Q: What does DFT-PBEsol give for the band of the O-H stretch of weakly hydrogen-bonded OH bonded to Ru and Si (one mode per cell) at the reacting site after the step Ru(chd)(CO)3 → Ru(chd)(CO)2* + CO (chd = 1,3-cyclohexadiene) on OH-terminated α-cristobalite SiO₂(101) with 4.9 single Si-OH groups per nm² (1.6 nm² supercell) (remark: such values missed their lab check in r2SCAN+rVV10; the product may have lower forms)?
A: The harmonic wavenumber is 3412 cm-1.